DFT results

YTlSnI6 (space group P312) / r2SCAN meta-GGA / average volume per atom 46.1 Å^3/atom